Q: What does HSE06 on r2SCAN geometries give for an O atom (bonded to 1 In, 1 Ga and 2 Zn; 3.74 Å from the defect) at an O vacancy holding one H (charge +1; as H on metal; the missing O was bonded to 1 In, 2 Ga and 1 Zn; nearest metals Ga at 1.8 Å, Zn at 1.9 Å, In at 2.6 Å, Ga at 2.9 Å and Ga at 3.3 Å) in amorphous In-Ga-Zn-O (In:Ga:Zn = 1:3:6) (remark: such values missed their lab check; a learned potential made the glass; includes a lasting rearrangement of the glass)?
A: The quadrupole coupling C_Q of ¹⁷O is 3.63 MHz.

Q: What does ωB97M(2)//PBE0-D3(BJ) give for the gas-phase reaction TiCl3(O2CH) → TiHCl3 + CO2 (remark: not checked against measurements)?
A: The reaction enthalpy at 298 K is 131.7 kJ/mol.

Task: estimate the HSE06 result for a Ga vacancy near the interface of Al2O3 on GaN(0001) (6.1 Å into the GaN from interface 1, the Ga face, (0001), of GaN against Al2O3, at a site bonded to 4 N) (remark: one site in one model).
Answer: net spin moment (charge state -3) 0.00 μB and shortest distance across the vacancy, N-N (charge state -3) 3.49 Å

Task: estimate the optB88-vdW//r2SCAN+rVV10 result for the reaction O-H* + RuO4 → O-RuO3(OH)* on model Ru native oxide: disordered RuO2 overlayer on Ru(0001), 3.8 OH per nm² (1.57 nm² supercell) (remark: r2SCAN+rVV10 missed its lab check on barriers; its electronic state is in doubt; one patch of a glass that a learned potential made).
Answer: transition-state energy (relative to the separated reactants) -1.10 eV

Task: estimate the transition-state theory on rev-vdW-DF2//r2SCAN+rVV10 result for HfI4 adsorbed on a full inhibitor layer of acetylacetone (enol) (bound by Hacac + OH* → C5H7O2* + H2O; 3.3 per nm²), less one molecule per cell, on amorphous HfO2 film surface with an areal OH density of 6.7/nm² (lateral cell area 1.19 nm², under 10 Pa of gas) (remark: not checked against measurements; one patch of a glass that a learned potential made; with estimated vibrations).
Answer: log10 of the equilibrium fractional coverage by the intact molecule, ignoring reactions (250 °C) -5.3

Q: What does rev-vdW-DF2 give for Mo(NH2)I3* → Mo(NH)I3* + H* on the Mo/N-terminated β-Mo2N(001) surface (remark: this method missed its lab check; the program warned about an electronic state; close to its periodic image, so may depend on the cell's size)?
A: The activation barrier from the adsorbed reactant is 1.46 eV.

Q: What does r2SCAN-D4//ωB97X-D3(BJ) give for the gas-phase dissociation Co(OMe) → Co + OCH3 (remark: not checked against measurements; a ground state's spin is unsure)?
A: The bond dissociation energy at 0 K is 2.91 eV.

Task: estimate the ωB97M-V//ωB97X-D3(BJ) result for Si(SiH3)Cl3⁻(g) → Si(SiH3)Cl2(g) + Cl⁻(g) (remark: not checked against measurements).
Answer: dissociation energy at 0 K 1.64 eV

Task: estimate the one-shot HSE06 on r2SCAN+rVV10 orbitals and geometries result for a free-standing wurtzite (P6_3mc) ZnO(10-10) slab with 6 cation layers ((2×1) surface cell of 34 Å², 3 H2O adsorbed per side) (remark: this method missed its lab check; some molecules are loosely bound and turn easily; sensitive to the arrangement of H; the k-mesh can miss a band edge).
Answer: ionisation energy (from the bulk band edge, mean of both faces) 7.20 eV

Q: What does r2SCAN+rVV10 give for the reaction N-H* + Ru(tmm)(CO)3 → N-Ru(CO)3(tmm·H)* (Ru(tmm)(CO)3 = tricarbonyl(trimethylenemethane)ruthenium) at a full inhibitor layer of benzoic acid (bound by PhCOOH + NH2* → C7H5O2* + NH3; 4.3 per nm²) on amorphous Si3N4 with 4.3 NH2 and 4.3 NH per nm² (1.16 nm² cell) (remark: not checked against measurements; from a constrained structure, not a true saddle; its edge-sharing tetrahedra may be unusually reactive; one patch of a glass that a learned potential made; the slab has a lower form)?
A: The transition-state energy (relative to the separated reactants) is 4.33 eV, the activation barrier (from the adsorbed state) is 4.82 eV and the shift of the transition-state energy by the inhibitor (inhibited less uninhibited surface, each at its best site) is 3.96 eV.

Q: What does PBEsol on r2SCAN+rVV10 geometries give for an unsupported (111) nanosheet of 5 cation layers taken from the cubic P-43m polymorph of ZrO2 (in-plane lattice relaxed, with areas as cut, bare, held to its symmetry) (remark: not checked against measurements)?
A: The energy of the crystal that it was cut from relative to the bulk monoclinic (P21/c) phase is 100.1 meV per cation.

Q: What does scalar-relativistic r2SCAN give for the Ge + Ba system (two neutral atoms in free space) (lowest electronic state obtained, classical binary collision, repulsive part of the potential only, germanium on barium at rest, incident energy in the lab frame) (remark: not checked against measurements)?
A: The nuclear stopping cross section (at 153 eV) is 352 eV Å², the nuclear stopping cross section (at 459 eV) is 648 eV Å², the nuclear stopping cross section (at 1529 eV) is 1190 eV Å² and the nuclear stopping cross section (at 4587 eV) is 1870 eV Å².

Q: What does LAK on r2SCAN geometries give for an O atom (bonded to 2 Ga and 1 Zn; 3.90 Å from the defect) at interstitial H (charge +1; as a hydroxyl; nearest metals Ga at 2.4 Å, Zn at 2.5 Å, In at 2.7 Å, Ga at 2.8 Å and In at 3.1 Å) in a-InGaZnO4 (remark: such values missed their lab check; a learned potential made the glass)?
A: The quadrupole coupling C_Q of ¹⁷O is 4.89 MHz.

Task: estimate the RPBE result for a single Au adatom on Au(111) with the in-plane lattice compressed by 1.5% in both directions (remark: not checked against measurements).
Answer: hopping diffusion barrier in the easiest direction 0.097 eV

Task: estimate the PBEsol ΔSCF on r2SCAN+rVV10 geometries result for an N atom (in a molecule with no bond to the surface; bonded to 2 H and C) of intact adsorbed aniline on amorphous SiO2 with 4.1 Si-CH3 groups/nm² (coverage 0.69 × 10¹⁴ cm⁻²) (remark: its lab check passed, but had no case like this; one small patch, and a learned potential made the glass).
Answer: core-level N 1s binding energy (from the vacuum level of the adsorbate-free surface, calibrated to one measured line) 403.60 eV

Q: What does r2SCAN with semicore states give for an O atom (bonded to 2 In and 1 Zn at 1.92 to 2.15 Å) in amorphous In-Ga-Zn oxide (In:Ga:Zn = 3:1:1) (defect-free, quenched sample 1) (remark: such values missed their lab check; a learned potential made the glass)?
A: The quadrupole coupling C_Q of ¹⁷O is 4.92 MHz.

Q: What does r2SCAN+rVV10 give for one Rh atom on free-standing monolayer 1T-TiS2 with two S vacancies, one in each face and as close as they can be (remark: not checked against measurements; the empty opening is metastable; assumes that the spin changes freely)?
A: The barrier to pass through the sheet from its deepest site is 0.72 eV.

Task: estimate the r²SCAN result for a Zn atom (bonded to 4 O; 3.72 Å from the defect) at an O vacancy holding one H (charge -1; as H on metal; the missing O was bonded to 4 Zn; nearest metals Zn at 1.3 Å, Zn at 1.7 Å, Zn at 1.7 Å, Zn at 2.8 Å and In at 3.3 Å) in amorphous In-Zn oxide (In:Zn = 1:3) (remark: not checked against measurements; a learned potential made the glass; it may ionize in a larger cell; metals trap two of the electrons, and in HSE06 such forms are almost never as stable as charge +1; includes a lasting rearrangement of the glass; without the cell's charged background, about 0.2 eV higher per unit of positive charge; with the core hole its sign may differ).
Answer: initial-state Zn 1s binding-energy shift (relative to its element's mean in the defect-free film) -0.06 eV and initial-state Zn 1s binding-energy shift (relative to the same atom without the defect) -0.05 eV

Task: estimate the ωB97M-V//ωB97X-D3(BJ) result for the gas-phase dissociative ionization e⁻ + isoprene → CH3C(CH2)CHCH⁺ (rearranged) + H + 2 e⁻ (parent molecule: 2-methyl-1,3-butadiene).
Answer: thermochemical threshold energy at 0 K 11.43 eV

Q: What does r2SCAN on HSE06 geometries give for the C vacancy next to a P-for-Si substitution in 4H-silicon carbide (P6_3mc) (4H polytype, charge 0, spin 1/2, on the quasi-cubic site of C and the quasi-cubic site of Si, about Cs symmetry, nucleus: P with 3 C at 1.85 to 1.86 Å, part of the defect, 3.13 Å from the atom with the most spin) (remark: the isotropic part lacks core polarization)?
A: The isotropic ³¹P hyperfine coupling a is -25.5 MHz and the axial ³¹P hyperfine coupling b (A∥ = a + 2b) is -5.41 MHz.

Q: What does RPBE on rescaled r2SCAN geometries give for a freestanding (111) thin film (t = 1.84 nm) of CoSi2 (cobalt disilicide) (Fm-3m) ([1-21] transport at 300 K, 18 atomic layers, two Si-terminated surfaces with an as-cut outer Si–Co interlayer distance of 0.77 Å) (remark: not checked against measurements)?
A: The ballistic conductance per width (Fermi level shifted by -0.2 eV) is 19.1 G₀/nm, the ballistic conductance per width (Fermi level shifted by -0.1 eV) is 19.4 G₀/nm, the ballistic conductance per width (Fermi level shifted by +0.1 eV) is 17.7 G₀/nm and the ballistic conductance per width (Fermi level shifted by +0.2 eV) is 14.8 G₀/nm.

Q: What does r²SCAN give for an extra Cu atom in amorphous La2Si2O7 (charge +1, mean over cells' lowest sites) (remark: a learned potential made the glass)?
A: The Bader charge of Cu is 0.62 e and the net spin moment is 0 μB.

Q: What does LAK on r2SCAN geometries give for a Ga atom (neighbours O at 1.81, 1.84 and 1.89 Å; nearest metal In at 2.95 Å; 1.78 Å from the defect) with the most spin in its sphere at an O vacancy (charge +1; the missing O was bonded to 3 In and 1 Ga; nearest metals Ga at 1.8 Å, In at 2.3 Å, In at 2.4 Å, In at 3.2 Å and In at 3.7 Å) in a-In-Ga-O (cation ratio In:Ga = 3:1) (remark: a learned potential made the glass; it may ionize in a larger cell; this form is never the stable one in HSE06)?
A: The net s spin on the atom (in its PAW sphere) is 0.080 electrons, the net p spin on the atom (in its PAW sphere) is 0.081 electrons and the net d spin on the atom (in its PAW sphere) is 0.008 electrons.

Q: What does r²SCAN give for Ta at the Σ5 (210)[001] symmetric tilt grain boundary in fcc Cu (1.17 solute atoms per nm²) (remark: this method missed its lab check)?
A: The segregation energy from its most stable site in bulk Cu (negative if bound) (most stable site) is -0.55 eV.